At the r2SCAN+D4 level, monolithium phosphate (LiH2PO4) (P42cm) shows a magnetic moment per atom of 0.00 μB/atom. According to r2SCAN, TiVN2 (P4/mmm) has a magnetic moment per atom of 0.00 μB/atom. At the HSE06 level, Y2Mg7S10 (P-1) shows a magnetic moment per atom of 0.00 μB/atom. At the r2SCAN+U level, Li2TiV2O6 (C2/m) shows a magnetic moment per atom of 0.00 μB/atom. At the PBE level, half-Heusler HfRhAs shows a magnetic moment per atom of 0.00 μB/atom. At the r2SCAN level, In6RuO12 (R-3) (remark: the magnetic order is undecided) shows a magnetic moment per atom of 0.11 μB/atom. According to r2SCAN, ScCrO2F2 (I41md) has a magnetic moment per atom of 0.00 μB/atom. According to r2SCAN+D3, Swarts reagent (SbF3) (P63) has a magnetic moment per atom of 0.00 μB/atom. According to r2SCAN, Li2RhB (P63/mmc) has a magnetic moment per atom of 0.00 μB/atom. According to PBEsol, K2BaP6 (P6/mcc) has a magnetic moment per atom of 0.00 μB/atom. According to r2SCAN+rVV10, RbBe2CN3 (Cmcm) has a magnetic moment per atom of 0.00 μB/atom. According to rev-vdW-DF2, CaBi2Te2Se2 (R-3m) has a magnetic moment per atom of 0.00 μB/atom. At the r2SCAN+rVV10 level, Cs5Te3 (I4/m) shows a magnetic moment per atom of 0.00 μB/atom. According to r2SCAN, Cs4Na4Ir2O9 (C2/m) has a magnetic moment per atom of 0.00 μB/atom. At the r2SCANh level, K2MnOF4 (P4/mmm) shows a magnetic moment per atom of 0.00 μB/atom. At the r2SCAN level, NaBaYF6 (P-62c) shows a magnetic moment per atom of 0.00 μB/atom. At the r2SCAN level, AuIn5Bi (I4mm) shows a magnetic moment per atom of 0.00 μB/atom. At the r2SCAN+rVV10 level, Tl2BaHgSe4 (I222) shows a magnetic moment per atom of 0.00 μB/atom. According to r2SCAN+rVV10, MoTeSe (P-6m2) has a magnetic moment per atom of 0.00 μB/atom. According to r2SCAN+rVV10, Tl2PtI5Cl (Pc) has a magnetic moment per atom of 0.00 μB/atom. At the r2SCAN+rVV10 level, KAg2BaTe4 (I4mm) shows a magnetic moment per atom of 0.00 μB/atom. According to r2SCAN, V2ReIr (Fm-3m) has a magnetic moment per atom of 0.41 μB/atom. According to r2SCAN+rVV10, KCuTe (P4/nmm) has a magnetic moment per atom of 0.00 μB/atom. At the r2SCAN+U level, LiCaCoF6 (C2/c) (remark: the magnetic order is undecided) shows a magnetic moment per atom of 0.00 μB/atom.